According to DFT (r2SCAN), La6AgIn (space group I4/mmm) has a 5d orbital population per La atom (occupied states) of 2.3, a centre of gravity of the occupied La 5d states with respect to the Fermi energy of -1.04 eV, a 4f orbital population per La atom (occupied states) of 0.1, a centre of gravity of the occupied La 4f states with respect to the Fermi energy of -0.73 eV, a 4d orbital population per Ag atom (occupied states) of 9.8 and a centre of gravity of the occupied Ag 4d states with respect to the Fermi energy of -4.76 eV.
According to r²SCAN+rVV10, TlCeP2S7 (space group P21/c) has a 3p orbital population per P atom (occupied states) of 2.8, a 3p orbital population per S atom (occupied states) of 4.5 and a centroid of the occupied S 3p PDOS (E_VBM = 0) of -3.50 eV.
At the DFT (r2SCAN) level, Pa5Zr (space group C2/m, No. 12) shows a 6d orbital population per Pa atom (occupied states) of 2.9, a centre of gravity of the occupied Pa 6d states with respect to the Fermi energy of -1.89 eV, a 5f orbital population per Pa atom (occupied states) of 1.6, a centre of gravity of the occupied Pa 5f states with respect to the Fermi energy of -0.94 eV, a 4d orbital population per Zr atom (occupied states) of 2.8 and a centre of gravity of the occupied Zr 4d states with respect to the Fermi energy of -1.32 eV.
According to DFT (r2SCAN), Cs3Re2SF10 (space group I4/mmm, No. 139) has a 2p orbital population per F atom (occupied states) of 5.6 and a centre of gravity of the occupied F 2p states with respect to the Fermi energy of -5.33 eV.
At the DFT (r2SCAN) level, Pd5Ag2Zn (space group I4/mmm, No. 139) shows a 4d orbital population per Pd atom (occupied states) of 9.4, a centre of gravity of the occupied Pd 4d states with respect to the Fermi energy of -2.31 eV, a 4d orbital population per Ag atom (occupied states) of 9.8, a centre of gravity of the occupied Ag 4d states with respect to the Fermi energy of -4.45 eV, a 3d orbital population per Zn atom (occupied states) of 10 and a centre of gravity of the occupied Zn 3d states with respect to the Fermi energy of -7.08 eV.
According to DFT (r2SCAN), KBaTaO4 (space group I4mm, No. 107) has a 3p orbital population per K atom (occupied states) of 6.0, a centroid of the occupied K 3p PDOS (E_VBM = 0) of -11.77 eV, a 5p orbital population per Ba atom (occupied states) of 5.9, a centroid of the occupied Ba 5p PDOS (E_VBM = 0) of -10.63 eV, a 5d orbital population per Ta atom (occupied states) of 2.4 and a centroid of the occupied Ta 5d PDOS (E_VBM = 0) of -3.45 eV.
At the DFT (r2SCAN) level, TiCrIr2B2 (space group P-62m) shows a 3d orbital population per Ti atom (occupied states) of 2.8, a centre of gravity of the occupied Ti 3d states with respect to the Fermi energy of -3.38 eV, a 3d orbital population per Cr atom (occupied states) of 5.0, a centre of gravity of the occupied Cr 3d states with respect to the Fermi energy of -2.76 eV, a 5d orbital population per Ir atom (occupied states) of 7.8 and a centre of gravity of the occupied Ir 5d states with respect to the Fermi energy of -4.15 eV.
At the DFT (r2SCAN) level, Ir2CoGa (space group P4/mmm) shows a 5d orbital population per Ir atom (occupied states) of 8.1, a centre of gravity of the occupied Ir 5d states with respect to the Fermi energy of -3.30 eV, a 3d orbital population per Co atom (occupied states) of 7.5, a centre of gravity of the occupied Co 3d states with respect to the Fermi energy of -2.94 eV, a 4s orbital population per Ga atom (occupied states) of 1.0 and a centre of gravity of the occupied Ga 4s states with respect to the Fermi energy of -8.35 eV.
According to DFT (r2SCAN), RbPb2P5O15 (space group Pc) has a 3p orbital population per P atom (occupied states) of 1.2, a centroid of the occupied P 3p PDOS (E_VBM = 0) of -5.88 eV, a 2p orbital population per O atom (occupied states) of 5.0 and a centroid of the occupied O 2p PDOS (E_VBM = 0) of -3.10 eV.
At the r²SCAN+rVV10 level, BaPtCl4 (space group I-4m2, No. 119) shows a 5p orbital population per Ba atom (occupied states) of 6.0, a centroid of the occupied Ba 5p PDOS (E_VBM = 0) of -11.62 eV, a 5d orbital population per Pt atom (occupied states) of 8.6, a centroid of the occupied Pt 5d PDOS (E_VBM = 0) of -1.55 eV, a 3p orbital population per Cl atom (occupied states) of 5.5 and a centroid of the occupied Cl 3p PDOS (E_VBM = 0) of -2.76 eV.
According to DFT (r2SCAN), Mg5Ir3 (space group Cmmm, No. 65) has a 5d orbital population per Ir atom (occupied states) of 8.7 and a centre of gravity of the occupied Ir 5d states with respect to the Fermi energy of -2.08 eV.
At the DFT (r2SCAN) level, K3(SeO4)F (space group I4/mcm, No. 140) shows a 2p orbital population per F atom (occupied states) of 5.9 and a centroid of the occupied F 2p PDOS (E_VBM = 0) of -0.60 eV.
At the DFT (r2SCAN) level, IrAuZn2 (space group I4/mmm) shows a 5d orbital population per Ir atom (occupied states) of 8.6, a centre of gravity of the occupied Ir 5d states with respect to the Fermi energy of -2.29 eV, a 5d orbital population per Au atom (occupied states) of 9.7, a centre of gravity of the occupied Au 5d states with respect to the Fermi energy of -5.38 eV, a 3d orbital population per Zn atom (occupied states) of 10 and a centre of gravity of the occupied Zn 3d states with respect to the Fermi energy of -7.48 eV.
According to DFT (r2SCAN), Sc4Ni3Au (space group R-3m, No. 166) has a 3d orbital population per Sc atom (occupied states) of 1.9, a centre of gravity of the occupied Sc 3d states with respect to the Fermi energy of -2.18 eV, a 3d orbital population per Ni atom (occupied states) of 8.9, a centre of gravity of the occupied Ni 3d states with respect to the Fermi energy of -2.01 eV, a 5d orbital population per Au atom (occupied states) of 9.5 and a centre of gravity of the occupied Au 5d states with respect to the Fermi energy of -5.61 eV.
At the r²SCAN+rVV10 level, K2SrCdBiSb (space group Pmc2_1, No. 26) shows a 6p orbital population per Bi atom (occupied states) of 4.7, a centroid of the occupied Bi 6p PDOS (E_VBM = 0) of -1.31 eV, a 5s orbital population per Sb atom (occupied states) of 1.8, a centroid of the occupied Sb 5s PDOS (E_VBM = 0) of -8.51 eV, a 5p orbital population per Sb atom (occupied states) of 4.8 and a centroid of the occupied Sb 5p PDOS (E_VBM = 0) of -1.46 eV.
At the DFT (r2SCAN) level, LaHfCuAs3 (space group P21/m) shows a 4s orbital population per As atom (occupied states) of 1.6, a centre of gravity of the occupied As 4s states with respect to the Fermi energy of -10.52 eV, a 4p orbital population per As atom (occupied states) of 3.8 and a centre of gravity of the occupied As 4p states with respect to the Fermi energy of -2.44 eV.